Within r2SCAN+rVV10, La2MnO4 (lanthanum manganese oxide) (I4/mmm, No. 139) (remark: the magnetic order is undecided) is found to have a net magnetic moment of 0.65 μB/atom.
Within r2SCAN, Ag2Ta4O11 (silver tantalum oxide) (Cm, No. 8) is found to have a net magnetic moment of 0.00 μB/atom.